Formula	Space group	Theory	Result
Pt3Cu4Zn	Pmmm	r²SCAN	density 14.24 g/cm³; cohesive energy 4.53 eV/atom; states at Fermi level 0.379 per eV per atom
GdMnO3	Pnma	r²SCAN	density 7.46 g/cm³; energy above competing phases -41 meV/atom; cohesive energy 6.13 eV/atom
MnBe3	P4/mmm	r²SCAN	density 3.92 g/cm³; energy above competing phases 73 meV/atom; cohesive energy 3.77 eV/atom; states at Fermi level 0.33 per eV per atom
PbLa4Te3	I4/mmm	r²SCAN	density 6.81 g/cm³; energy above competing phases -8 meV/atom; cohesive energy 4.81 eV/atom; states at Fermi level 0.46 per eV per atom
PdPt4Sb2	P4/mmm	r²SCAN+rVV10	density 15.33 g/cm³; energy above competing phases 56 meV/atom; cohesive energy 5.21 eV/atom; states at Fermi level 0.44 per eV per atom
La4SnBi2	I-42d	GGA-PBEsol	density 7.92 g/cm³; energy above competing phases 7 meV/atom; states at Fermi level 1.15 per eV per atom
LaRh3P	I4mm	r²SCAN	density 9.18 g/cm³; energy above competing phases -11 meV/atom; cohesive energy 5.71 eV/atom; states at Fermi level 0.50 per eV per atom
PrThPd6	Fm-3m	r²SCAN	density 11.46 g/cm³; energy above competing phases -7 meV/atom; states at Fermi level 0.14 per eV per atom